First-principles data

* magnesium silver zirconium selenide (MgAg2ZrSe4) in I-4, under biaxial strain of +3.6% in the (001) plane: LDA average electron effective mass 0.71 m0
* chromium titanium aluminium carbide in P63/mmc, at 10 GPa: HSE06 DOS within ~0.4 eV of E_F 0.293 states/eV per atom, DOS spin polarization near E_F 33.18 %, largest local magnetic moment (spin contribution) 1.999 Bohr magnetons
* Ti2FeVMn4N2 in I4/mmm: r²SCAN (remark: doubtful) DOS within ~0.2 eV of E_F 0.587 states/eV per atom, DOS spin polarization near E_F -4.14 %, largest local magnetic moment (spin contribution) 2.782 Bohr magnetons
* AlIn4N3As2 in Cm, -1% [010] uniaxial strain: HSE06 DOS within ~0.2 eV of E_F 0.052 states/eV per atom, strain energy 0.750 meV/atom, uniaxial stress σ (positive in tension) -1.199 GPa